transition state for O penetration into the Ru(0001) surface, 9 O adatoms per cell (15.7 per nm²), the least tightly bound one between its lowest-energy adsorbed and absorbed (up to 2.15 Å deep) states, the rest staying on the surface by rev-vdW-DF2 => height of O above the clean surface's top atoms -0.74 Å, distance from O to the nearest Ru 1.86 Å, distance from O to the nearest other O of the layer 3.19 Å, Bader charge of O -0.95 e